MgO (magnesia) (Fm-3m), lattice Mg atom given an initial recoil energy, PKA coordinated by 6 O, 184-atom supercell, 0 K, recoil about 3° off [110] and 43° from the direction to a bonded neighbor, impact parameter 0.1 Å with the Mg atom 3.0 Å ahead, single trajectory, PKA energy 35.7 eV; r2SCAN molecular dynamics; distance between the recoiling atom and its original site 3.34 fs into the recoil 0.56 angstrom; distance between the recoiling atom and its original site 4.69 fs into the recoil 0.77 angstrom; distance between the recoiling atom and its original site 6.76 fs into the recoil 1.09 angstrom; distance between the recoiling atom and its original site 10.54 fs into the recoil 1.58 angstrom; distance between the recoiling atom and its original site 15.17 fs into the recoil 1.98 angstrom; distance between the recoiling atom and its original site 23.27 fs into the recoil 2.13 angstrom
Ge (germanium) (Fd-3m), lattice Ge atom given an initial recoil energy, PKA coordinated by 4 Ge, 144-atom supercell, 0 K, recoil direction [-1 -0.52 -0.09], 43° from the direction to a bonded neighbor, impact parameter 1.2 Å with the Ge atom 3.8 Å ahead, single trajectory, PKA energy 17.2 eV; r2SCAN molecular dynamics; distance between the recoiling atom and its original site 62.21 fs into the recoil 2.98 angstrom; distance between the recoiling atom and its original site 87.85 fs into the recoil 3.18 angstrom; distance between the recoiling atom and its original site 131.15 fs into the recoil 3.33 angstrom; distance between the recoiling atom and its original site 198.65 fs into the recoil 3.41 angstrom; distance between the recoiling atom and its original site 301.12 fs into the recoil 3.46 angstrom; distance between the recoiling atom and its original site 447.12 fs into the recoil 4.37 angstrom
SiC (F-43m), recoiling C atom, bonded to 4 Si, 184-atom cell at 0 K, kicked along [0.17 -1 0.01], 48° from pointing at a bonded neighbour, on a line that passes 0.7 Å from the C atom 4.3 Å ahead, one trajectory after a recoil of 20.6 eV; r2SCAN molecular dynamics; distance between the recoiling atom and its original site 269.95 fs into the recoil 3.34 angstrom
Si (silicon) (Fd-3m), lattice Si atom given an initial recoil energy, PKA coordinated by 4 Si, 144-atom supercell, 0 K, recoil direction [0.03 -1 0.37], 43° from the direction to a bonded neighbor, impact parameter 1.2 Å with the Si atom 4.3 Å ahead, single trajectory, PKA energy 15.7 eV; r2SCAN molecular dynamics; distance between the recoiling atom and its original site 3.26 fs into the recoil 0.34 angstrom; distance between the recoiling atom and its original site 5.51 fs into the recoil 0.56 angstrom; distance between the recoiling atom and its original site 7.86 fs into the recoil 0.78 angstrom; distance between the recoiling atom and its original site 11.73 fs into the recoil 1.11 angstrom; distance between the recoiling atom and its original site 17.46 fs into the recoil 1.54 angstrom; distance between the recoiling atom and its original site 25.22 fs into the recoil 2.08 angstrom
C (carbon) (Fd-3m), lattice C atom given an initial recoil energy, PKA coordinated by 4 C, 184-atom supercell, 0 K, recoil direction [-1 -0.48 0.9], 16° from the direction to a bonded neighbor, impact parameter 0.4 Å with the C atom 1.5 Å ahead, single trajectory, PKA energy 56.3 eV; r2SCAN molecular dynamics; distance between the recoiling atom and its original site 2.25 fs into the recoil 0.64 angstrom; distance between the recoiling atom and its original site 3.45 fs into the recoil 0.89 angstrom; distance between the recoiling atom and its original site 4.99 fs into the recoil 1.07 angstrom; distance between the recoiling atom and its original site 7.17 fs into the recoil 1.28 angstrom; distance between the recoiling atom and its original site 10.65 fs into the recoil 1.55 angstrom; distance between the recoiling atom and its original site 16.53 fs into the recoil 1.82 angstrom
ordered Si0.5Ge0.5 (F-43m), lattice Ge atom given an initial recoil energy, one simulation of a primary knock-on atom with 4 bonds to silicon, 0 K cell of 144 atoms, launched with 17.2 eV roughly 3° off [100] and 52° from head-on toward a bonded neighbor, launch line passing 1.8 Å from the silicon atom 4.2 Å ahead; r2SCAN molecular dynamics; distance between the recoiling atom and its original site 6.34 fs into the recoil 0.42 angstrom; distance between the recoiling atom and its original site 8.06 fs into the recoil 0.54 angstrom; distance between the recoiling atom and its original site 11.6 fs into the recoil 0.76 angstrom; distance between the recoiling atom and its original site 19.22 fs into the recoil 1.20 angstrom; distance between the recoiling atom and its original site 27.61 fs into the recoil 1.65 angstrom; distance between the recoiling atom and its original site 38.94 fs into the recoil 2.21 angstrom
Si2N2O, recoiling O atom, sinoite structure, axes c < b < a, bonded to 2 Si, 200-atom cell at 0 K, kicked about 3° off [0-10], 100° from pointing at a bonded neighbour, one trajectory after a recoil of 13.1 eV; r2SCAN molecular dynamics; distance between the recoiling atom and its original site 2.68 fs into the recoil 0.34 angstrom; distance between the recoiling atom and its original site 4.48 fs into the recoil 0.55 angstrom; distance between the recoiling atom and its original site 6.29 fs into the recoil 0.76 angstrom; distance between the recoiling atom and its original site 8.17 fs into the recoil 0.97 angstrom; distance between the recoiling atom and its original site 12.26 fs into the recoil 1.36 angstrom; distance between the recoiling atom and its original site 18.45 fs into the recoil 1.82 angstrom
GaAs (gallium(III) arsenide) (F-43m), lattice As atom given an initial recoil energy, PKA coordinated by 4 Ga, 144-atom supercell, 0 K, recoil direction [1 0.08 0.09], 55° from the direction to a bonded neighbor, impact parameter 1.5 Å with the Ga atom 4.5 Å ahead, single trajectory, PKA energy 14.3 eV; r2SCAN molecular dynamics; distance between the recoiling atom and its original site 6.74 fs into the recoil 0.40 angstrom; distance between the recoiling atom and its original site 8.66 fs into the recoil 0.52 angstrom; distance between the recoiling atom and its original site 12.61 fs into the recoil 0.74 angstrom; distance between the recoiling atom and its original site 18.97 fs into the recoil 1.07 angstrom; distance between the recoiling atom and its original site 28.45 fs into the recoil 1.51 angstrom; distance between the recoiling atom and its original site 41.79 fs into the recoil 2.07 angstrom
MoS2 (molybdenum disulphide), lattice S atom given an initial recoil energy, 2H polytype, coordinated by 3 Mo, 150-atom supercell, T = 0 K, r2SCAN+rVV10 lattice parameters, recoil direction about 3° from [000-1] and 128° from the direction to a bonded neighbor, impact parameter 0.2 Å with the Mo atom 4.7 Å ahead, single trajectory at a recoil energy of 8.29 eV; r2SCAN molecular dynamics; distance between the recoiling atom and its original site 39.35 fs into the recoil 1.82 angstrom; distance between the recoiling atom and its original site 60.58 fs into the recoil 2.04 angstrom; distance between the recoiling atom and its original site 87.12 fs into the recoil 2.03 angstrom; distance between the recoiling atom and its original site 134.9 fs into the recoil 2.01 angstrom; distance between the recoiling atom and its original site 198.6 fs into the recoil 2.41 angstrom; distance between the recoiling atom and its original site 294.15 fs into the recoil 2.09 angstrom
Al2O3 (aluminum oxide), lattice Al atom given an initial recoil energy, α-Al2O3 structure type, 6 coordinating O atoms, supercell of 190 atoms at 0 K, launched along [1 -0.12 -0.88 -0.05] with 81 eV of kinetic energy, 38° from the vector to a coordinating atom, Al atom 2.7 Å ahead lying 0.8 Å off the recoil line, individual trajectory; r2SCAN molecular dynamics; distance between the recoiling atom and its original site 36.03 fs into the recoil 2.80 angstrom; distance between the recoiling atom and its original site 53.93 fs into the recoil 2.80 angstrom; distance between the recoiling atom and its original site 81.34 fs into the recoil 2.51 angstrom; distance between the recoiling atom and its original site 121.72 fs into the recoil 2.10 angstrom; distance between the recoiling atom and its original site 180.77 fs into the recoil 1.15 angstrom; distance between the recoiling atom and its original site 271.66 fs into the recoil 0.15 angstrom
AlN (aluminum nitride) (P6_3mc), lattice Al atom given an initial recoil energy, wurtzite-type, 192-atom supercell at 0 K, one trajectory, recoil atom 4-fold coordinated by N, launched with 42.8 eV along [0.91 -0.22 -0.69 -1], 48° from head-on with a bonding partner, N atom 4.3 Å along the launch line and 0.9 Å off it; r2SCAN molecular dynamics; distance between the recoiling atom and its original site 3.22 fs into the recoil 0.56 angstrom; distance between the recoiling atom and its original site 5.17 fs into the recoil 0.88 angstrom; distance between the recoiling atom and its original site 7.2 fs into the recoil 1.20 angstrom; distance between the recoiling atom and its original site 10.81 fs into the recoil 1.73 angstrom; distance between the recoiling atom and its original site 16.38 fs into the recoil 2.46 angstrom; distance between the recoiling atom and its original site 23.72 fs into the recoil 3.25 angstrom
Si3N4 (silicon nitride), lattice N atom given an initial recoil energy, β-Si3N4 structure, on a threefold axis, bonded to 3 Si, 182-atom cell at 0 K, kicked along [-0.73 0.22 0.51 1], 40° from pointing at a bonded neighbour, on a line that passes 0.4 Å from the Si atom 4.3 Å ahead, one trajectory after a recoil of 15.7 eV; r2SCAN molecular dynamics; distance between the recoiling atom and its original site 2.29 fs into the recoil 0.33 angstrom; distance between the recoiling atom and its original site 3.83 fs into the recoil 0.53 angstrom; distance between the recoiling atom and its original site 5.43 fs into the recoil 0.71 angstrom; distance between the recoiling atom and its original site 8.21 fs into the recoil 0.96 angstrom; distance between the recoiling atom and its original site 11.55 fs into the recoil 1.20 angstrom; distance between the recoiling atom and its original site 18.08 fs into the recoil 1.56 angstrom
WS2 (tungsten disulphide), lattice S atom given an initial recoil energy, 2H polytype, bonded to 3 W, 150-atom cell at 0 K, at r2SCAN+rVV10's lattice, kicked about 3° off the line of one of its bonds, away from that neighbour, 98° from pointing at a bonded neighbour, 133° from the c axis, on a line that passes 0.3 Å from the S atom 4.8 Å ahead, one trajectory after a recoil of 9.95 eV; r2SCAN molecular dynamics; distance between the recoiling atom and its original site 40.23 fs into the recoil 2.19 angstrom; distance between the recoiling atom and its original site 60.65 fs into the recoil 2.72 angstrom; distance between the recoiling atom and its original site 87.19 fs into the recoil 3.02 angstrom; distance between the recoiling atom and its original site 134.95 fs into the recoil 3.62 angstrom; distance between the recoiling atom and its original site 198.59 fs into the recoil 4.67 angstrom; distance between the recoiling atom and its original site 294.13 fs into the recoil 4.54 angstrom
SiO2 (silicon dioxide), lattice Si atom given an initial recoil energy, alpha-quartz lattice, 180-atom simulation box at 0 K, single 39.1 eV recoil event along [0.5 0.5 -1 -0.51] from a site 4-fold coordinated by O, 36° off head-on with a bonded neighbor, O atom 3.4 Å along and 0.7 Å off the launch line; r2SCAN molecular dynamics; distance between the recoiling atom and its original site 37.69 fs into the recoil 2.80 angstrom; distance between the recoiling atom and its original site 54.48 fs into the recoil 3.31 angstrom; distance between the recoiling atom and its original site 82.16 fs into the recoil 3.41 angstrom; distance between the recoiling atom and its original site 123.55 fs into the recoil 2.29 angstrom; distance between the recoiling atom and its original site 183.43 fs into the recoil 0.85 angstrom; distance between the recoiling atom and its original site 275.5 fs into the recoil 0.87 angstrom
HfO2 (hafnia), lattice O atom given an initial recoil energy, monoclinic baddeleyite, a < b < c, β = 99°, PKA coordinated by 4 Hf, 192-atom supercell at 0 K, recoil direction about 3° from [001] and 50° from the direction to a bonded neighbor, impact parameter 0.2 Å to the O atom 2.6 Å ahead, single trajectory at a PKA energy of 20.6 eV; r2SCAN molecular dynamics (remark: may be off, as a trajectory didn't conserve energy well); distance between the recoiling atom and its original site 27.36 fs into the recoil 2.39 angstrom; distance between the recoiling atom and its original site 41.97 fs into the recoil 2.53 angstrom; distance between the recoiling atom and its original site 62.26 fs into the recoil 2.37 angstrom; distance between the recoiling atom and its original site 95.95 fs into the recoil 2.37 angstrom; distance between the recoiling atom and its original site 140.44 fs into the recoil 2.40 angstrom; distance between the recoiling atom and its original site 209.15 fs into the recoil 2.22 angstrom
GaN (P63mc), recoiling Ga atom, wurtzite structure, bonded to 4 N, 192-atom cell at 0 K, kicked about 3° off the line of one of its bonds, away from that neighbour, 67° from pointing at a bonded neighbour, 72° from the c axis, on a line that passes 1.3 Å from the Ga atom 4.3 Å ahead, one trajectory after a recoil of 24.8 eV; r2SCAN molecular dynamics; distance between the recoiling atom and its original site 5.37 fs into the recoil 0.44 angstrom; distance between the recoiling atom and its original site 8.1 fs into the recoil 0.66 angstrom; distance between the recoiling atom and its original site 12.28 fs into the recoil 0.98 angstrom; distance between the recoiling atom and its original site 18.09 fs into the recoil 1.41 angstrom; distance between the recoiling atom and its original site 25.94 fs into the recoil 1.92 angstrom; distance between the recoiling atom and its original site 39.04 fs into the recoil 2.60 angstrom